compound; space group; system; functional; remark; result
ionization equilibrium [Cu(C2H7NO)(H2O)2]⁺ ⇌ H⁺ + [Cu(C2H7NO)(OH)] + H2O in aqueous media; -; ligand, in any protonation state: ethanolamine; ωB97M-V/C-PCM//B3LYP-D4 with no outer waters and a literature proton hydration energy; the same calculation in ωB97M-V/SMD missed its lab check; negative base-10 logarithm of the acid dissociation constant at 25 °C 6.5
gaseous GeH(PMe3); -; name: hydrido(trimethylphosphine)germanium; ωB97M-V//ωB97X-D3(BJ); not checked against measurements; adiabatic ionization potential 6.05 eV
the gas-phase reaction RuCl4 → RuCl3 + Cl; -; -; PBE0-D3(BJ); "not checked against measurements; a ground state's spin is unsure"; "bond-breaking enthalpy at 298 K 237.4 kJ/mol; ΔS_rxn at 298 K and 1 bar 156 J/(mol K)"
Mg substituting for Si in free-standing monolayer MoSi2N4; -; -; r2SCAN+rVV10 + spin-orbit coupling; "an unsure charge correction; such values missed their lab check"; "(-1/-2) double acceptor level above the valence band 1.17 eV; (-1/-2) double acceptor level below the conduction band 0.73 eV; ε(-1/-2) − E_vac -4.31 eV"
Pca2₁ HfO2 with Al on 6.25% and Ta on 6.25% of the cation sites; -; stress-free, one SQS (Hf28Al2Ta2O64), homogeneous switching, polar layers become spacers and spacers become polar; PBEsol; not checked against measurements; "energy barrier for polarization reversal 51.7 meV per formula unit; energy of the switched state referenced to the as-built state, dopants staying on the same sites 8.9 meV per formula unit; spontaneous polarization Ps (half the switched charge along c) 49.8 μC/cm2"
gas-phase reaction PdI → Pd + I; -; -; ωB97M-V//PBE0-D3(BJ); not checked against measurements; "bond-breaking enthalpy at 298 K 172.5 kJ/mol; reaction free energy at 298 K and 1 bar 149 kJ/mol; reaction free energy at 500 K and 1 bar 133 kJ/mol; reaction free energy at 700 K and 1 bar 116 kJ/mol"
initially clean Cu(111) after adsorption of 6.1 O atoms per nm²; -; reaction 1/2 O2(g) → O(surface), in-plane supercell area: 0.66 nm2; rev-vdW-DF2//r2SCAN+rVV10; r2SCAN+rVV10 missed its lab check; "ΔEr averaged over coverage from 0 to this value -1.56 eV; average reaction energy from 4.6 per nm² to this coverage -1.25 eV"
gas-phase reaction Ga(NMe2)(OiPr)2 → Ga(NMe2)(OiPr) + OiPr; -; -; a collision-limit estimate on r2SCAN-D4//PBE0-D3(BJ); not checked against measurements; "log10 of the upper-bound first-order rate constant (s⁻¹) in the high-pressure limit at 200 °C -18.4; log10 of the upper-bound first-order rate constant (s⁻¹) in the high-pressure limit at 300 °C -11.7; log10 of the upper-bound first-order rate constant (s⁻¹) in the high-pressure limit at 400 °C -6.9"
beta-Ga2O3; C2/m; manganese-on-gallium substitution, charge +1, spin 3/2, on the Ga site with 6 O at a mean 2.00 Å, about Cs symmetry, nucleus: Ga with 6 O at 1.92 to 2.13 Å, 3.1 Å from the atom with the most spin, mean of 2 alike; HSE06; the isotropic part lacks core polarization; "gallium-69 hyperfine parameter along the principal axis of weakest coupling 10.0 MHz; gallium-69 hyperfine parameter along the principal axis of second-strongest coupling 10.2 MHz; ⁶⁹Ga A-tensor eigenvalue of largest magnitude 13.1 MHz"
gas-phase reaction ZnCl2(NMe3) → ZnCl2 + NMe3; -; -; a collision-limit estimate on CCSD(T)//PBE0-D3(BJ); not checked against measurements; "log10 of the upper-bound first-order rate constant (s⁻¹) in the high-pressure limit at 200 °C 4.0; log10 of the upper-bound first-order rate constant (s⁻¹) in the high-pressure limit at 300 °C 6.3; log10 of the upper-bound first-order rate constant (s⁻¹) in the high-pressure limit at 400 °C 7.8"
clean Si(001)-(2×1); -; "reaction SiHCl(g) → SiHCl* (addition to dangling bonds; the Si atom bridges the two sites) at the two atoms of one dimer (bare Ge and bare Ge), 2.36 nm² simulation cell"; r2SCAN+rVV10; -; zero-point correction to ΔE_rxn, from the separated reactants to the product 0.10 eV
a-Al2O3; -; reaction Al-O + HCl → Al-Cl + H-O of one molecule with one Al-O bond, post-reaction configuration for one typical 1.83 Å bond, original first shell of the attacked Al: 5 O, of the leaving O: 3 Al at 98° and 107° to the bond; r2SCAN+rVV10; "a learned potential made the glass; other bonds change too; the molecule falls apart with no barrier; the attacked bond doesn't fully break"; "internuclear distance r between the attacked aluminum and the leaving oxygen 1.98 Å; distance between the attacked Al and the Cl of the molecule 2.48 Å; internuclear distance r from the transferred H to the Cl of the attacking molecule 3.81 Å; distance between the leaving-group oxygen and the transferring hydrogen 0.97 Å"
180° DW on (100) in o-Hf0.5Zr0.5O2 (Pca21); -; with the tetragonal pattern kept and the polar layers shifted by half a cell, cations ordered in planes that alternate along c, at -1% biaxial strain across the polar axis; r2SCAN+rVV10; not checked against measurements; "calculated energy gap (of a single domain, on the supercell's k-mesh) 4.52 eV; calculated energy gap (with the walls, on the supercell's k-mesh) 4.47 eV; upward shift of the valence band top from its single-domain position 0.02 eV; CBM relative to the single-domain CBM -0.03 eV"
amorphous phase of In-Ga-Zn-O with 4:2:3 cation stoichiometry; -; "O atom (bonded to 2 In and 1 Ga; 3.00 Å from the defect) at an O vacancy (charge 0; the missing O was bonded to 1 In and 2 Ga; nearest metals Ga at 1.5 Å, In at 1.7 Å, Ga at 2.9 Å, In at 3.0 Å and Zn at 3.2 Å)"; HSE06 on r2SCAN geometries; "such values missed their lab check; a learned potential made the glass"; ¹⁷O quadrupole coupling constant (C_Q) 5.46 MHz
CaGe2; P63mc; r2SCAN structure; r2SCAN; -; average carrier speed at the Fermi level 5.12 ×10⁵ m/s
amorphous HfO2 with 6.7 OH per nm²; -; "tetrakis(dimethylamido)hafnium adsorbed on a full inhibitor layer of acetylacetone (enol) (bound by Hacac + OH* → C5H7O2* + H2O; 3.3 per nm²), less one molecule per cell,, 1.19 nm² cell"; rev-vdW-DF2//r2SCAN+rVV10; "not checked against measurements; one patch of a glass that a learned potential made"; molecular adsorption energy (negative if bound) -0.62 eV
reaction SiOC(CH3)(CHC(CH3)(O))* → acac* + Si* on Si-terminated CoSi2(111); -; acac: acetylacetonate; optB88-vdW//rev-vdW-DF2; not checked against measurements; ΔE_rxn (species adsorbed separately) 0.18 eV
a 2-atom Ir cluster on bare rutile TiO2(110); -; lowest form found, unreacted with the surface; HSE06+D3(BJ)//r2SCAN+rVV10; "the same calculation in r2SCAN+rVV10 missed its lab check; depends on the slab's thickness"; "Eb = [n E_adatom/slab − E_cluster/slab − (n − 1) E_slab]/n 1.31 eV; binding energy of one atom to the rest of the adsorbed cluster, relative to an isolated adatom (positive if bound) 2.63 eV; cluster binding energy per atom with respect to atoms in vacuum (> 0 if bound) 3.73 eV"
an isolated pair of neutral Mg and V atoms; -; lowest electronic state found, spin-unrestricted; scalar-relativistic r2SCAN; -; "net number of unpaired electrons at 0.45 Å 1; net number of unpaired electrons at 0.5 Å 1; net number of unpaired electrons at 0.6 Å 1; net number of unpaired electrons at 0.7 Å 1; net number of unpaired electrons at 0.8 Å 1; net number of unpaired electrons at 0.9 Å 3"
deposition of solid Co from Co(CO)4 vapor with release of 4 CO(g); -; -; ωB97M-V with measured sublimation enthalpies; this method missed its lab check; ΔrH(298 K) 0.01 eV
cubic SrTiO3; Pm-3m; carbon-on-strontium substitution; r2SCAN; -; "dNN(C–O) at q = +2 1.28 Å; displacement of C from the lattice site in charge state +2 1.68 Å; dNN(C–O) at q = 0 1.36 Å; displacement of C from the lattice site in charge state 0 1.11 Å"
interstitial O in amorphous In-Zn-O with an In/Zn atomic ratio of 1/1; -; at a site where it rests at charge 0 as a peroxide ion, with O bonded to Zn at 1.99 Å, Zn at 2.16 Å, In at 2.21 Å, and O bonded to Zn at 2.12 Å, Zn at 2.19 Å, In at 2.30 Å, Fermi level at the conduction band minimum, against ½O2; HSE06; "a learned potential made the glass; not checked against measurements, and a related check on crystals missed; one site in one model"; "formation energy at charge 0 0.92 eV; formation energy at charge -2 -0.15 eV"
isolated neutral Mg–Lu diatomic system; -; lowest potential curve found, separated-atom asymptote set to zero; scalar-relativistic PBE0; not checked against measurements; "potential energy of interaction with the atoms 0.25 Å apart 8130.5 eV; potential energy of interaction with the atoms 0.3 Å apart 5181.7 eV; potential energy of interaction with the atoms 0.35 Å apart 3430.5 eV; potential energy of interaction with the atoms 0.4 Å apart 2369.6 eV; potential energy of interaction with the atoms 0.45 Å apart 1691.0 eV; potential energy of interaction with the atoms 0.5 Å apart 1230.0 eV"
V_N near the Si4O5N2/Si(001) interface; -; within a-Si4O5N2, 1.7 Å beyond interface 1, first shell of 3 Si; HISS; "one site in one model; a lower state of another sort isn't counted; not converged with the cell's size; the same calculation in HSE06 missed its lab check"; effective correlation energy U (negative for negative-U behavior), charge state 0 -1.12 eV
HCl(a) → Cl(a) + H(a) dissociation step on the N/Ti-terminated TiN(100) facet; -; -; optB88-vdW//rev-vdW-DF2; "the same calculation in rev-vdW-DF2 missed its lab check; no saddle, as the path falls straight to the products; a reactant or product has no intact minimum"; barrier along the proposed path, relative to the gas-phase reactant -0.32 eV
gaseous GeMe(OMe)3; -; name: trimethoxy(methyl)germane; ωB97M-V//ωB97X-D3(BJ); the ion is at best metastable; "germanium 4p content of the orbital containing the added electron in the relaxed negative ion 34 %; oxygen 2p content of the orbital containing the added electron in the relaxed negative ion 28 %; germanium 4s content of the orbital containing the added electron in the relaxed negative ion 21 %; carbon 2p content of the orbital containing the added electron in the relaxed negative ion 6 %; hydrogen 1s content of the orbital containing the added electron in the relaxed negative ion 4 %; rms radius of the anion orbital holding the extra electron after geometry relaxation 1.9 Å"
Y2MgCu2; P4/mbm; r2SCAN-relaxed structure; LAK + Boltzmann transport with a constant relaxation time; "the same calculation in r2SCAN missed its lab check on Hall coefficients for a constant mean free path; the mean Hall coefficient's sign depends on the scattering that is assumed"; "ordinary low-field Hall coefficient RH for B ∥ a at 295 K (negative for electrons) 0.178 ×10⁻¹⁰ m³/C; ordinary Hall resistivity per unit field ρH/B at 295 K for weak B along c (negative for electron-like conduction) 0.780 ×10⁻¹⁰ m³/C; direction-averaged ordinary low-field Hall coefficient RH at 295 K (negative for electrons) 0.379 ×10⁻¹⁰ m³/C"
amorphous phase of In-Ga-Zn-O with 2:1:3 cation stoichiometry; -; "O atom (bonded to 2 In and 2 Zn; to 2 In and 1 Zn without the defect; 3.80 Å from the defect) at an O vacancy (charge 0; the missing O was bonded to 2 In and 2 Zn; nearest metals Zn at 1.6 Å, In at 1.7 Å, In at 2.4 Å, Zn at 2.4 Å and Zn at 3.7 Å)"; LAK on r2SCAN geometries; "such values missed their lab check; a learned potential made the glass; the sign means little, as η is near 1"; ¹⁷O quadrupole coupling constant (C_Q) 3.14 MHz
bare, unpassivated (110) RuAl; -; "Si atom (in H4NSi3; bonded to H and N, and to 2 Ru and Al of the surface) of reacted trisilylamine (split into H4NSi3 (on Al and Ru) and 5 × H (on Ru)), 1.00 nm⁻² coverage"; RPBE ΔSCF on r2SCAN+rVV10 geometries; "not checked against measurements; other products may be lower"; Si 2p3/2 XPS chemical shift vs. Si bonded to 3 H and N in the free SiH3(NSi2H6) molecule, corrected by adding the work function of the surface without the adsorbate -3.14 eV
zinc-blende GaSb; F-43m; molybdenum-on-gallium substitution; r2SCAN+rVV10 with HSE06 band edges; "an unsure finite-size correction; such peaks were too low in GaN"; PL peak position for radiative electron capture by the +1 charge state 0.32 eV
wurtzite GaN; P63mc; Ag on Ga's site, net spin 3 μB at charge +1 and 2 μB at charge 0; DD-r2SCAN; such values missed their lab check; "vertical luminescence energy for conduction-band electron capture, initial defect charge +1 2.38 eV; vertical photoionization energy for electron emission from charge state 0 3.13 eV; classical (Franck-Condon) emission energy for radiative hole capture at charge 0 0.56 eV; vertical absorption energy for exciting a valence band electron to the defect at charge +1 1.31 eV"
TiSi; Pnma; (111) surface, outer planes as cut: Ti/Ti/Si/Ti at depths of 0.0/0.3/0.5/0.7 Å, axes: 6.5 × 3.6 × 5.0 Å; r2SCAN+rVV10//rev-vdW-DF2; not checked against measurements; WF 3.58 eV